formula & symmetry & system & lab value & method & remark & result \\
\hline
monoclinic Co$_{2}$AgCu & Cm & - & - & EAM (force field) & without LO-TO splitting & highest Γ-point phonon frequency 261 1/cm \\
rhombohedral YAlO$_{3}$(11$\bar{2}$0) & R$\bar{3}$c & slab thickness = 5.3 Å & - & r²SCAN & - & IP 6.6 eV \\
alpha-Ti(0001) & - & slab thickness = 11.6 Å & - & PBE & - & ⟨d$_{NN}$⟩ 2.782 Å; slab thickness d between the centres of the outermost atoms 9.083 Å; minimum distance between any two atoms 2.746 Å \\
hexagonal CoAg(11$\bar{2}$0) & P$\bar{6}$m2 & slab thickness = 6.7 Å & - & LDA & - & net magnetic moment μ 0.8 μ_B/atom \\
hexagonal HfZr & P$\bar{6}$m2 & - & - & PBEsol & - & a-axis length 3.172 Å; lattice constant c 5.053 Å \\
MgZnO2 & R-3m & neutral Mg-on-Zn antisite, 28-atom cell & - & PBEsol & - & average displacement of first-nearest-neighbor atoms away from the defect site -0.024 Å; largest atomic shift in the host crystal 0.025 Å \\
rutile TiO$_{2}$ & - & - & formation enthalpy = -942 kJ/mol (rutile, 298 K) & SevenNet-l3i5 (machine-learned potential) & - & E$_{f}$ -3.0 eV/atom \\
BaCoMnGe2 & Fdd2 & - & - & SevenNet-0 (machine-learned potential) & without LO-TO splitting & highest Γ-point phonon frequency 241 1/cm \\
monoclinic Cd$_{4}$SSe$_{2}$Te & Pm & - & - & PBE & - & a-axis length 7.182 Å; lattice parameter b 4.400 Å; lattice constant c 7.616 Å \\
trigonal Al$_{3}$As$_{2}$Sb(11$\bar{2}$0) & P3m1 & slab thickness = 10.3 Å & - & PBE & - & EA 4.5 eV \\
Sn2GeSi3N8 & Pm & neutral Ge-on-Si antisite (site 3 of 3), 28-atom cell & - & PBEsol & - & average displacement of first-nearest-neighbor atoms away from the defect site 0.077 Å; largest atomic shift in the host crystal 0.108 Å \\
tetragonal Pb$_{5}$SeTe$_{4}$ & I4/mmm & $\mathrm{Sb_{Pb}}$ defect (next to 1 Se and 5 Te), x_Sb = 20% & - & r²SCAN & - & a-axis length 4.560 Å; lattice constant c 31.93 Å; mean dopant–neighbour distance over the 6 closest atoms 3.167 Å; relative change in mean atomic volume -2.007 % \\
tetragonal MnFeGe$_{4}$ & I422 & - & - & PBE & - & net magnetic moment μ 0.5 μ_B/atom \\
rock-salt TiN & Fm-3m & (001) surface, 12.6 Å film & - & PBE & - & average DOS within approximately ±0.2 eV of the Fermi level 0.352 states/eV per atom \\
orthorhombic ZrP$_{2}$(010) & Pnma & slab thickness = 7.0 Å & - & PBE & - & workfunction 4.2 eV \\
tetragonal ThSb$_{2}$(100) & P4/nmm & slab thickness = 6.5 Å & - & r²SCAN & - & average DOS within approximately ±0.2 eV of the Fermi level 0.789 states/eV per atom \\
rhombohedral TaNbCN & R3m & $\mathrm{V_{C}}^{0}$ defect, cell size N$_{atoms}$ = 28 & - & PBE & - & average DOS within approximately ±0.4 eV of the Fermi level 0.356 states/eV per atom \\
monoclinic PbGeS$_{3}$ & P2$_{1}$/c & 2D slab, 2 ML & - & rev-vdW-DF2 & - & energy of cleavage 0.4 J/m^2 \\
C49 HfSi$_{2}$ & - & $\mathrm{V_{Si}}^{0}$ defect (next to 4 Hf and 4 Si), 30-atom cell, Si-rich growth conditions & - & PET-OMat-S (machine-learned potential) & - & defect formation enthalpy ΔH$_{f}$ 1.5 eV \\
tetragonal ScCo$_{2}$Si$_{2}$(100) & I4/mmm & slab thickness = 3.7 Å & - & PBEsol & - & workfunction 4.5 eV \\
hexagonal NbSiC$_{2}$(10$\bar{1}$0) & P6$_{3}$mc & slab thickness = 11.0 Å & - & r²SCAN & - & theoretical band-gap energy 0.0 eV \\
trigonal HfSeS & P$\bar{3}$m1 & $\mathrm{I_{Se}}$ defect (site 1 of 2), 1 out of 16 & - & vdW-DF-cx & doubtful: it includes the strain energy of another functional's geometry & ΔE$_{sub}$ 0.3 eV \\
RuB2 & Pmmn & Fe substituting for Ru, 1 in 8 & - & PBEsol & - & ΔE$_{sub}$ 0.1 eV \\
delta-WN(11$\bar{2}$0) & - & slab thickness = 14.3 Å & - & WC & - & average DOS within approximately ±0.2 eV of the Fermi level 0.518 states/eV per atom \\
monoclinic WMo$_{3}$S$_{4}$Se$_{4}$ & Cm & vanadium substitutional on Mo (site 3 of 3), x_V = 8.33% & - & PBE+D3(BJ) & doubtful & cell spin magnetic moment 0.159 μB; highest spin moment of any atom 0.033 μB \\
monoclinic NaCuO$_{2}$ & C2/m & $\mathrm{Mg_{Na}}$ defect, 1 out of 12 & - & PBE & - & ΔE$_{sub}$ -1.8 eV \\
CuAl2-type Ta$_{2}$Ni & I4/mcm & $\mathrm{Co_{Ni}}$ defect, 1 out of 8 & - & MACE-MPA-0 (machine-learned potential) & - & ΔE$_{sub}$ -0.1 eV \\
monoclinic Hf$_{5}$ZrN$_{6}$ & C2/m & - & - & MACE-MPA-0 (machine-learned potential) & - & bulk modulus B$_{0}$ 274 GPa \\
ZrWC2 & P-6m2 & - & - & PET-OMAD-S (machine-learned potential) & - & modulus of rigidity (Hill average) 129.6 GPa; Young's modulus (Voigt–Reuss–Hill average) 332.8 GPa; second-order elastic constant C$_{11}$ 439.7 GPa; second-order elastic constant C$_{12}$ 135.9 GPa; second-order elastic constant C$_{13}$ 145.0 GPa; second-order elastic constant C$_{33}$ 602.1 GPa \\
Mg2Co & P6222 & - & - & MACE-MPA-0 (machine-learned potential) & - & bulk modulus B$_{0}$ 65 GPa \\
orthorhombic SnSi$_{2}$CGe$_{2}$(100) & Imm2 & slab thickness = 3.8 Å & - & LDA & - & theoretical band-gap energy 0.8 eV \\
monoclinic GeSi$_{3}$ & Pm & $\mathrm{V_{Si}}^{0}$ defect (site 3 of 9), 24-atom cell, Si-rich growth conditions & - & PBEsol & - & defect formation enthalpy ΔH$_{f}$ 2.7 eV \\